First-principles data

With r²SCAN, we obtain for Ga2Al2AsSb3 [Pmm2] an a-axis lattice constant of 4.277 Å, a b-axis lattice constant of 8.544 Å and a c-axis length of 6.018 Å.

With PBEsol, we obtain for Hf₂Ge [I4/mcm] an a-axis lattice constant of 6.554 Å and a c-axis length of 5.247 Å. As measured, Hf2Ge (I4/mcm) has a = 6.574, c = 5.361 Å (CuAl2 type).

With r2SCAN+D3(BJ), we obtain for a S_Se center in 2H-NbSe₂ (1 in 16) an a-axis lattice constant of 3.458 Å, a c-axis length of 12.83 Å, a mean distance between the dopant and its 3 nearest neighbours of 2.446 Å and a ΔV_atom/V_atom of -0.657 %.

Calculations on Cu₃Pd₃Cr [P6₃/m] with PBEsol (remark: not the ground state) yield an a-axis lattice constant of 6.952 Å, a c-axis length of 4.398 Å, a ρ of 10.14 g cm⁻³, a mean distance to the closest neighbouring atom of 2.542 Å and a shortest interatomic distance d_min of 2.534 Å.

With r²SCAN, we obtain for a Bi_Se center in a sheet of WNbS₃Se (1 in 6) an a-axis lattice constant of 3.295 Å, a b-axis lattice constant of 5.707 Å, a thickness d from the bottommost to the topmost atom of 3.842 Å, a mean distance between the dopant and its 3 nearest neighbours of 2.960 Å and an areal strain based on area per atom of -1.032 %.

Calculations on Sb substituting for Te (site 3 of 7) in CdHg4Zn2Te7 [Imm2] (1 in 14) with r²SCAN yield an a-axis lattice constant of 4.494 Å, a b-axis lattice constant of 4.516 Å, a c-axis length of 45.84 Å, a mean distance between the dopant and its 4 nearest neighbours of 2.756 Å and a ΔV_atom/V_atom of -0.400 %.

With r²SCAN, we obtain for a Ga_Sn center in ordered BaZnGe₀.₅Sn₀.₅ [P-6m2] (1 in 4) an a-axis lattice constant of 4.528 Å, a c-axis length of 9.928 Å, a mean distance between the dopant and its 3 nearest neighbours of 2.484 Å and a ΔV_atom/V_atom of -1.175 %.

With r²SCAN, we obtain for Ga substituting for In in CaZnIn [Pnma] (1 in 8) an a-axis lattice constant of 7.432 Å, a b-axis lattice constant of 4.654 Å, a c-axis length of 8.076 Å, a mean distance between the dopant and its 10 nearest neighbours of 3.034 Å and a ΔV_atom/V_atom of -1.505 %.

Calculations on Mo substituting for V in KVCl6 [F-43m] (1 in 4) with r²SCAN yield an a-axis lattice constant of 9.713 Å, a mean distance between the dopant and its 6 nearest neighbours of 2.322 Å and a ΔV_atom/V_atom of 0.526 %.

With r²SCAN, we obtain for AlCo₂Zr₂ [Immm] an a-axis lattice constant of 4.028 Å, a b-axis lattice constant of 5.231 Å, a c-axis length of 7.517 Å, a ρ of 6.863 g cm⁻³, a mean distance to the closest neighbouring atom of 2.513 Å and a shortest interatomic distance d_min of 2.421 Å.

With PBEsol, we obtain for Co substituting for Si in ZnSiO3 [Ibam] (1 in 8) an a-axis lattice constant of 9.375 Å, a b-axis lattice constant of 10.94 Å, a c-axis length of 5.514 Å, a mean distance between the dopant and its 4 nearest neighbours of 1.780 Å and a ΔV_atom/V_atom of 0.937 %.

With r²SCAN, we obtain for an Al_Pt center in filled skutterudite Pt₄BaGe₁₂ (1 in 8) an a-axis lattice constant of 8.743 Å, a mean distance between the dopant and its 6 nearest neighbours of 2.642 Å and a ΔV_atom/V_atom of 0.850 %.

Calculations on Ba substituting for Lu in scheelite-type LuVO4 [I41/a] (1 in 4) with r²SCAN yield an a-axis lattice constant of 5.058 Å, a c-axis length of 11.48 Å, a mean distance between the dopant and its 8 nearest neighbours of 2.606 Å and a ΔV_atom/V_atom of 8.142 %.

Calculations on Zn substituting for In in Y3Ru2In [P4/mmm] (1 in 4) with r²SCAN yield an a-axis lattice constant of 3.462 Å, a c-axis length of 10.83 Å, a mean distance between the dopant and its 14 nearest neighbours of 3.353 Å and a ΔV_atom/V_atom of -1.384 %.

With r²SCAN, we obtain for Si5C3 [P3m1] an a-axis lattice constant of 3.196 Å and a c-axis length of 11.07 Å.

Calculations on a Sr_Ba center (6-fold site) in Mg₂Ba₃As₄ [C2/m] (1 in 12) with r²SCAN yield an a-axis lattice constant of 17.11 Å, a b-axis lattice constant of 4.590 Å, a c-axis length of 7.283 Å, a mean distance between the dopant and its 6 nearest neighbours of 3.283 Å and a ΔV_atom/V_atom of -0.960 %.